DFT results

DFT-r2SCAN predicts that AgAlHg2S2Se2 (Cm) (remark: doubtful) has a directional harmonic mean hole mass ⟨1/mh*⟩⁻¹ of 0.291 m0.
DFT-r2SCAN gives In2SnS5 (P1) a directional harmonic mean hole mass ⟨1/mh*⟩⁻¹ of 0.904 m0.
WC gives InS2Y (R-3m) a directional harmonic mean hole mass ⟨1/mh*⟩⁻¹ of 0.272 m0, a G_VRH of 29.38 GPa, an aggregate Young's modulus Y (VRH) of 74.10 GPa, an elastic stiffness c11 of 89.76 GPa and an elastic stiffness c12 of 24.77 GPa.
optB86b-vdW gives InRb2S4Sc (P-3m1) (remark: doubtful) a directional harmonic mean hole mass ⟨1/mh*⟩⁻¹ of 0.598 m0.
DFT-r2SCAN gives Cs2F6FrSc (I4/m) a directional harmonic mean hole mass ⟨1/mh*⟩⁻¹ of 4.903 m0 and a maximum zone-centre vibrational frequency of the computational cell of 490.1 1/cm.
r2SCAN-L predicts that Al3As2B3P4 (P3m1) has a directional harmonic mean hole mass ⟨1/mh*⟩⁻¹ of 0.382 m0.
DFT-PBEsol predicts that AlBP2 (P-4m2) has a directional harmonic mean hole mass ⟨1/mh*⟩⁻¹ of 0.312 m0.
DFT-r2SCAN gives KRb2Ag3Sb2 (R-3m) a directional harmonic mean hole mass ⟨1/mh*⟩⁻¹ of 0.749 m0, a maximum zone-centre vibrational frequency of the computational cell of 196.4 1/cm and a ΔE_mix vs. R-3m K3Ag3Sb2 and R-3m Rb3Ag3Sb2 of 18.93 meV/atom.